Formula, System, Method, Remark, 298 K enthalpy referenced to the isolated reactants [kJ mol⁻¹]
reactant complex of the gas-phase ligand exchange WH2Cp2 + AlCl3 → WH2CpCl + AlCpCl2, spin multiplicity 1, PW6B95-D3(BJ)//ωB97X-D3(BJ), not checked against measurements, -161.6